[r²SCAN] glassy InGaZnO4, Zn atom (with a share of the trapped electrons; neighbours O at 2.05, 2.07 and 2.09 Å; nearest metal Ga at 2.49 Å; 3.54 Å from the defect) at an O vacancy (charge 0; the missing O was bonded to 2 Ga and 1 Zn; nearest metals Ga at 2.3 Å, Zn at 2.7 Å, Ga at 3.1 Å, Ga at 3.2 Å and Zn at 3.5 Å) (remark: a learned potential made the glass; includes a lasting rearrangement of the glass): excess s-electron population in the atomic sphere over that of the same atom in the absence of the defect = 0.07